First-principles data

At the PBEsol on HSE06 geometries level, an O vacancy (charge +2; 2.2 Å into the amorphous InGaZnO4 from the interface; nearest its centre are Zn at 2.0 Å, Ga at 2.0 Å and O at 2.1 Å) in a stack of amorphous SiO2 on amorphous InGaZnO4 (remark: atoms' shifts narrowly missed their lab check; one small model of the interface; includes a wider rearrangement of the stack; an unsure alignment; the defect has rebonded away from its first site) shows an initial-state O 1s binding-energy shift caused by the defect (one atom 3.4 Å from the defect's centre) of -0.09 eV, an initial-state O 1s binding-energy shift caused by the defect (one atom 3.5 Å from the defect's centre, the lower in value of 2 sorts there) of -0.04 eV, an initial-state O 1s binding-energy shift caused by the defect (one atom 3.5 Å from the defect's centre, the higher in value of 2 sorts there) of 0.42 eV, an initial-state In 3d binding-energy shift caused by the defect (one atom 3.6 Å from the defect's centre) of 0.05 eV and an initial-state O 1s binding-energy shift caused by the defect (one atom 3.8 Å from the defect's centre) of -0.61 eV.
At the ωB97M-V/SMD//B3LYP-D4 level, the second transition state in the aqueous cleavage of the Si-N bond of Si(OH)3-NH2 (a cluster model of silicon nitride) by OH⁻ (6 further explicit waters, etchant at 1 mol/L, associative path; at this point: Si-N breaks) shows a Si-N Wiberg bond order (bond to the leaving group) of 0.18, an intrinsic atomic orbital charge on the central Si of 1.84 e and an intrinsic atomic orbital charge on the leaving N of -0.80 e.
According to r2SCAN, a nearest-neighbor $\mathrm{Mg_{Si}}$–$\mathrm{Ge_{Si}}$ pair in 4H-silicon carbide (Si_h–Si_k site pair, M(q = -1) = 1 μ_B, M(q = -2) = 0 μ_B) (remark: the pair isn't bound at some charges; such barriers missed their lab check, and real ones can be far lower) has a classical capture barrier from the configuration-coordinate curves (electron capture at charge -1) of 1.08 eV, a Marcus capture barrier (electron capture at charge -1) of 1.87 eV and a Marcus capture barrier (hole capture at charge -2) of 0.41 eV.
At the HSE06 on r²SCAN geometries level, the monoclinic β polymorph of Ga$_2$O$_3$ (C2/m) with Ga-site V doping (site fraction 8.33%, dopant density 3.2×10²¹/cm³) (neutral dopant in a periodic supercell, site coordinated by 6 O, undoped r2SCAN lattice parameters, without SOC) (remark: not checked against measurements) shows a calculated mean energy of the second-lowest majority-spin impurity band in the gap (above the valence band edge) of 1.68 eV, a calculated bottom of the second-lowest majority-spin impurity band in the gap (above the valence band edge) of 1.63 eV, a calculated top of the second-lowest majority-spin impurity band in the gap (above the valence band edge) of 1.73 eV, a filling of the second-lowest majority-spin impurity band in the gap of 100 %, a share on V of the second-lowest majority-spin impurity band in the gap of 80 % and a share on V's neighbors of the second-lowest majority-spin impurity band in the gap of 13 %.